DFT results

Si(100)-(2×1) surface with all dimers doubly occupied by F (one per dimer atom), one impact of a neutral 25 eV Kr atom, normal incidence aimed 1.31 Å from one Si and 0.63 Å from another, these lying 2.5 Å and 3.9 Å below the top respectively, slab at 0 K, host's highest atom as depth zero with negative values above it by r²SCAN molecular dynamics (remark: one trajectory, not a mean) => gain in potential energy (at 1.3 fs) -0.02 eV, gain in potential energy (at 9.8 fs) 0.07 eV, gain in potential energy (at 18.4 fs) 0.53 eV, gain in potential energy (at 27.2 fs) 1.40 eV, gain in potential energy (at 36.1 fs) 1.42 eV, gain in potential energy (at 45.1 fs) 1.18 eV
(101) face of α-cristobalite SiO₂ hydroxylated with 4.9 single Si–OH per square nanometre, one impact of a neutral 50 eV Ar atom, incidence along the surface normal, impact parameter 0.60 Å with respect to H at height 0.1 Å and 1.31 Å with respect to O at depth 0.3 Å, surface temperature 0 K, depth counted downward from the top host atom by r²SCAN molecular dynamics (remark: the total energy wasn't well conserved; one trajectory, not a mean) => gain in potential energy (at 28.9 fs) 8.72 eV, gain in potential energy (at 34.8 fs) 11.39 eV, gain in potential energy (at 53.6 fs) 17.40 eV, gain in potential energy (at 74.9 fs) 27.09 eV, gain in potential energy (at 167.1 fs) 19.67 eV, gain in potential energy (at 272 fs) 16.67 eV
monoclinic HfO₂ (1̄11) slab, initially bare and then modified by exchanging O for 2 F (3.1 per nm²), recoil ejection of Hf from the surface, surface-normal outward recoil, Er = 23.71 eV, Hf with 4 Hf-O / 3 Hf-F bonds to the surface, 1.78 Å below the topmost atom, lateral cell 1.31 nm², 0 K, one trajectory by r²SCAN molecular dynamics => gain in potential energy (at 10.21 fs) 1.85 eV, gain in potential energy (at 21.79 fs) 4.85 eV, gain in potential energy (at 34.71 fs) 7.18 eV, gain in potential energy (at 46.87 fs) 9.44 eV, gain in potential energy (at 63.83 fs) 12.14 eV, gain in potential energy (at 85.08 fs) 13.50 eV
F/Mo(100) at a coverage of 7.6 atoms/nm², recoil ejection of MoF from the surface, MoF with its shared ligands kicked outward normal to the surface, its Mo bonded to 8 surface Mo atoms and its F atoms making 1 bonds to surface Mo, Mo 1.60 Å under the uppermost atom, 0.79 nm², 0 K, one run at 7.767 eV recoil by r²SCAN molecular dynamics => gain in potential energy (at 15.51 fs) 1.45 eV, gain in potential energy (at 32.62 fs) 2.99 eV, gain in potential energy (at 51.42 fs) 4.02 eV, gain in potential energy (at 73.06 fs) 4.88 eV, gain in potential energy (at 102.48 fs) 5.58 eV, gain in potential energy (at 134.8 fs) 5.99 eV